DFT results

SrMgBr₂ (#166) was studied in r2SCAN+D3(BJ), where its electron band mass equals 0.28 m0.